Calculated properties

| Compound | Case | Functional | Remark | Result |
|---|---|---|---|---|
| RuCl2(CO)3 on Al/Ru(0001) at an Al precoverage of 13.8 atoms/nm² | lateral cell area: 1.02 nm² | rev-vdW-DF2 | an adsorbed state may be short-lived; it may split as it lands | shortest Ru-Al distance (adsorbate Ru, surface Al) 2.62 angstrom; shortest C-Al distance (adsorbate C, surface Al) 2.07 angstrom; shortest O-Al distance (adsorbate O, surface Al) 1.90 angstrom; shortest Cl-Al distance (adsorbate Cl, surface Al) 2.26 angstrom; longest Ru-C bond length in the adsorbate 1.95 angstrom; longest C-O bond length in the adsorbate 1.28 angstrom |
| Ru(CO)4 on Al-precovered (14.9 nm⁻²), Al-terminated RuAl(100) | lateral cell area: 1.07 nm² | rev-vdW-DF2 | the layer is metastable | shortest Ru-Al distance (adsorbate Ru, surface Al) 2.60 angstrom; shortest C-Al distance (adsorbate C, surface Al) 1.99 angstrom; shortest O-Al distance (adsorbate O, surface Al) 1.84 angstrom; longest Ru-C bond length in the adsorbate 2.50 angstrom; longest C-O bond length in the adsorbate 1.50 angstrom |